Germanium incorporated on the indium sublattice (GeIn) (site 2 of 3) in In4Zn3La2Mg [C222, orthorhombic] (1 out of 12) was studied in r²SCAN, where its lattice parameter a equals 6.347 Å, its cell length b equals 6.363 Å, its c lattice constant equals 11.59 Å, its average of the 4 shortest interatomic distances from the doping site equals 2.667 Å and its per-atom volume change ΔV/V0 equals -0.912 %. Li2SrAg2P2 [R-3m] was studied in GGA-PBEsol, where its lowest q = 0 optical phonon frequency ν_opt (minus sign if imaginary) equals 71.36 1/cm. Within r²SCAN, a neutral vacant cobalt site (VCo) in Co3Ru3W2 [P-6m2, hexagonal] (24-atom cell, chemical potentials of the pure elements) is found to have a formation energy of 2.24 eV. Within r²SCAN, Al5RhNi4 [P4/mmm, tetragonal] is found to have a N(E) within ~0.4 eV of EF of 0.402 states/eV per atom. Within LDA, a neutral vacant indium site (VIn) (site 4 of 4) in AlGa2In4P7 [R3m, rhombohedral] (42-atom cell, chemical potentials of the pure elements) (remark: doubtful: it includes the strain energy of another functional's geometry) is found to have a formation energy of 4.29 eV. InGa5Te4S2 [Cm] was studied in rVV10, where its ΔHf equals -0.41 eV per atom. Bi substituting for Sn (next to 4 In, 6 Mg and 2 Sn) in Mg3In2Sn3 [P-1] (1 in 12) was studied in HSE06 (remark: doubtful: the cells may differ in a second way, such as a distortion that only some of them made, so their differences needn't come from the stated change), where its N(E) within ~0.4 eV of EF equals 0.359 states/eV per atom. A neutral vacant osmium site (VOs) in OsHfAs [P31m, trigonal] (27 atoms/cell) was studied in r²SCAN, where its N(E) within ~0.4 eV of EF equals 0.380 states/eV per atom. A neutral vacant lutetium site (VLu) in AlScLu2O6 [C2/m, monoclinic] (40 atoms/cell) was studied in HSE06, where its calculated largest gap near EF equals 4.096 eV, its calculated E_LUMO − E_HOMO equals 0.246 eV, its M_tot per cell equals 3 Bohr magnetons and its largest single-site spin moment (m_max) equals 0.796 Bohr magnetons. Rb replacing K in KCdCO3F [P-6c2] (substitution level 1/6) was studied in GGA-PBEsol, where its substitutional energy equals 0.03 eV. Within GGA-PBEsol, Al3PtTa2 [P63/mmc, hexagonal] is found to have a volume of 15.3 Å³ per atom. Within EV93, PtGeTe(001) [P213, cubic] (9.4-Å-thick slab) (remark: doubtful: the gap is so narrow that the bands may be crossed or inverted) is found to have a calculated band-gap energy of 0.08 eV. Within HSE06, TaNbSi2P2 [P4mm] is found to have a calculated band-gap energy of 0.00 eV. A sheet of 4H-AgI [P63mc] (2 layers) was studied in r²SCAN, where its E_vac − E_CBM equals 3.66 eV. Ta5Se4 [I4/m, tetragonal] was studied in SCAN+rVV10 (remark: doubtful: it includes the strain energy of another functional's geometry), where its ΔHf equals -0.49 eV per atom. Gallium incorporated on the antimony sublattice (GaSb) in tetradymite-type Sb2SeTe2 (1 out of 14) was studied in HSE06+D3(BJ) (remark: doubtful: it includes the strain energy of another functional's geometry), where its substitutional energy equals -0.25 eV. A neutral Mn vacancy in Sc2MnAgC [P4/mmm] (30-atom cell) was studied in r²SCAN+rVV10 (remark: not the ground state), where its N(E) within ~0.4 eV of EF equals 0.506 states/eV per atom, its spin polarisation of the electronic states near the Fermi level equals -2.89 %, its M_tot per cell equals 14.07 Bohr magnetons and its largest single-site spin moment (m_max) equals 3.205 Bohr magnetons. Ru3Ta2La [P4/mmm, tetragonal] was studied in TM, where its calculated band-gap energy equals 0.00 eV. A neutral Ti vacancy (13-fold site) in Ti6VSb2 [P-62m] (27-atom cell, from the pure elements) was studied in HSE06 (remark: doubtful: it includes the strain energy of another functional's geometry), where its formation energy equals 2.17 eV. Al8Ru(101) [I4/mmm, tetragonal] (14.2-Å-thick slab) was studied in PET-OMat-S (machine-learned potential), where its surface formation energy equals 1.02 J m-2. Sr6TeSe2I6 [C2/m, monoclinic] was studied in r²SCAN+D3(BJ), where its orientationally averaged effective hole mass (harmonic average) equals 0.725 m_e and its ΔH_mix relative to Sr2TeI2 (R-3m) and Sr2SeI2 (R-3m) equals 5.073 meV per atom. AgPt6Ir [P4/mmm, tetragonal] was studied in GGA-PBEsol, where its volume equals 15.0 Å³ per atom. Ga2Nb5TaN2 [Amm2, orthorhombic] was studied in HSE06, where its volume equals 14.3 Å³ per atom. Oxygen incorporated on the nitrogen sublattice (ON) (site 4 of 4) in AlGa3In2N6 [R3, rhombohedral] (1 out of 12) was studied in MACE-MPA-0 (machine-learned potential), where its substitutional energy equals -2.08 eV.